Simulation summary

formula; space group; method; result
CsZnSb; P63/mmc; PBEsol; E_f -0.37 eV atom⁻¹
ScAuAg; I4mm; SCAN; "density of states within about 0.2 eV of the Fermi energy 0.334 states/eV per atom; mean Fermi velocity ⟨vF⟩ 5.853 10⁵ m/s"